Computed values

[r²SCAN] FeLa₆Pd₂ (space group P2₁/c): Pd 4d orbital occupancy per atom = 9.2, occupied Pd 4d band centre relative to E_F = -3.46 eV
[r²SCAN+rVV10] Ba₅I₄In (space group I4/m): I 5p orbital occupancy per atom = 5.7, occupied I 5p band centre relative to E_F = -5.39 eV
[r²SCAN] MgNi4Sb (space group F-43m): Ni 3d orbital occupancy per atom = 8.9, occupied Ni 3d band centre relative to E_F = -1.83 eV, Sb 5s orbital occupancy per atom = 1.7, occupied Sb 5s band centre relative to E_F = -10.33 eV, Sb 5p orbital occupancy per atom = 3.7, occupied Sb 5p band centre relative to E_F = -4.93 eV
[r²SCAN] Cu₃Pd₄Zr₂ (space group C2/m): Zr 4d orbital occupancy per atom = 3.0, occupied Zr 4d band centre relative to E_F = -2.84 eV, Pd 4d orbital occupancy per atom = 9.3, occupied Pd 4d band centre relative to E_F = -3.47 eV, Cu 3d orbital occupancy per atom = 9.7, occupied Cu 3d band centre relative to E_F = -2.91 eV
[r²SCAN] BaGa₃Rh (space group Imma): Ba 5p orbital occupancy per atom = 5.9, occupied Ba 5p band centre relative to E_F = -13.91 eV, Rh 4d orbital occupancy per atom = 8.4, occupied Rh 4d band centre relative to E_F = -2.93 eV, Ga 4s orbital occupancy per atom = 1.2, occupied Ga 4s band centre relative to E_F = -6.47 eV
[r²SCAN+rVV10] CsTlGeOSe2 (space group C2/m): Ge 4s orbital occupancy per atom = 1.0, occupied Ge 4s band centre relative to the VBM = -8.73 eV, Ge 4p orbital occupancy per atom = 1.3, occupied Ge 4p band centre relative to the VBM = -4.07 eV, O 2p orbital occupancy per atom = 5.0, occupied O 2p band centre relative to the VBM = -3.81 eV
[r²SCAN+rVV10] C₁₆H₂₈Cl₂F₆P₂Pd (space group P-1): Pd 4d orbital occupancy per atom = 9.0, occupied Pd 4d band centre relative to the VBM = -1.80 eV, C 2p orbital occupancy per atom = 2.9, occupied C 2p band centre relative to the VBM = -4.68 eV, P 3p orbital occupancy per atom = 2.7, occupied P 3p band centre relative to the VBM = -3.89 eV
[r²SCAN] lutetium carbodiimide (space group R32): N 2p orbital occupancy per atom = 3.9, occupied N 2p band centre relative to the VBM = -3.31 eV
[r²SCAN+rVV10] (C₈H₁₂N₂)(C₂H₂O₄) (space group P-1): C 2p orbital occupancy per atom = 2.7, occupied C 2p band centre relative to the VBM = -4.90 eV, H 1s orbital occupancy per atom = 0.6, occupied H 1s band centre relative to the VBM = -4.96 eV, O 2p orbital occupancy per atom = 4.6, occupied O 2p band centre relative to the VBM = -3.75 eV
[r²SCAN+U] Cr₃MgO₂₄S₆ (space group R3): Cr 3d orbital occupancy per atom = 4.0, occupied Cr 3d band centre relative to the VBM = -2.68 eV, S 3p orbital occupancy per atom = 1.2, occupied S 3p band centre relative to the VBM = -6.72 eV, O 2p orbital occupancy per atom = 4.9, occupied O 2p band centre relative to the VBM = -3.47 eV
[r²SCAN] AgIr(SO4)2 (space group C2/m): Ag 4d orbital occupancy per atom = 9.9, occupied Ag 4d band centre relative to the VBM = -1.53 eV, Ir 5d orbital occupancy per atom = 7.1, occupied Ir 5d band centre relative to the VBM = -2.23 eV, S 3p orbital occupancy per atom = 1.2, occupied S 3p band centre relative to the VBM = -8.21 eV
[r²SCAN] zirconium diantimonide (space group I4/mcm): Zr 4d orbital occupancy per atom = 3.2, occupied Zr 4d band centre relative to E_F = -2.24 eV, Sb 5s orbital occupancy per atom = 1.6, occupied Sb 5s band centre relative to E_F = -9.55 eV, Sb 5p orbital occupancy per atom = 3.4, occupied Sb 5p band centre relative to E_F = -3.00 eV